DFT results

According to HSE06 on r2SCAN geometries, a Ga atom (neighbours O at 1.83, 1.83 and 1.86 Å; H at 1.67 Å; nearest metal In at 3.03 Å; 1.67 Å from the defect) at an O vacancy holding two H (charge +2; as one H on metal and a hydroxyl; the missing O was bonded to 2 In, 1 Ga and 1 Zn; nearest metals Ga at 1.7 Å, Zn at 2.0 Å, In at 2.6 Å, In at 2.9 Å and Ga at 3.1 Å) in amorphous InGaZnO4 of low density (5.53 g/cm³) (remark: such values missed their lab check; a learned potential made the glass) has a C_Q (e²qQ/h) of ⁷¹Ga of -16.2 MHz and a η (EFG) of 0.65.